* OH-terminated amorphous HfO2 (6.7 OH nm⁻²), H2 adsorbed on a full inhibitor layer of trimethoxy(propyl)silane (bound by Si(nPr)(OMe)3 + H* → SiC5H13O2* + CH4O; 2.5 per nm²), 1.19 nm² periodic slab model: rev-vdW-DF2//r²SCAN+rVV10 (remark: r2SCAN+rVV10 missed its lab check on layers' densities and losses; one patch of a glass that a learned potential made; the reference surface relaxed to a lower form) molecular adsorption energy (negative if bound) -0.05 eV